First-principles data

1. Ir(EtCp)(cod) adsorbed on Ir(111) precovered with 0.6 (EtCp) per nm², 1.61 nm² cell, cod: 1,5-cyclooctadiene: rev-vdW-DF2 max. C-C bond length (adsorbate) 1.54 Å, maximum Ir–C bond distance in the adsorbate 2.30 Å